Simulation summary

Crystal, Space group, Theory, Remark, Enthalpy of mixing ΔH_mix from the R3m end members Al₂NP and Ga₂NP [meV per atom]
AlGaNP, P1, DFT (LDA), doubtful: it includes the strain energy of another functional's geometry, -22.43